crystal  space group  theory  remark  formation energy referenced to the P-31m phases of PbAs2O6 and PbSb2O6 [meV per atom]
Pb2Sb3AsO12  P312  LDA  doubtful: it includes the strain energy of another functional's geometry  15.44
Pb2SbAs3O12  P312  r²SCAN  doubtful: it includes the strain energy of another functional's geometry  19.84